formula & method & areal energy density of the interface [J/m2] \\
\hline
Ni3Si/InGaAs2 (001) stack & r²SCAN & 1.37 \\
Ru/GaN (000-1) stack & r²SCAN & 2.33 \\
NiGe/AlN (10-10) stack & r²SCAN & 2.37 \\
Au5Sn/InGaAs2 (001) stack & r²SCAN & 0.17 \\
YB2/O-terminated diamond (001) stack & r²SCAN & -5.23 \\
Ti3Rh5/6H-SiC (000-1) stack & r²SCAN & 1.62 \\
Ta2Si on Si(111), with segregated Hf & r²SCAN & 0.96 \\
PdSn3/BP (001) stack & r²SCAN & 1.00 \\
PtSi on Si(001), with segregated P & r²SCAN & 0.60 \\
MgAg/AlN (0001) stack & r²SCAN & 1.84 \\
ZrRh3 on β-Ga2O3(100) & r²SCAN & -0.27 \\
NbO on Si(110) & r²SCAN & -0.16 \\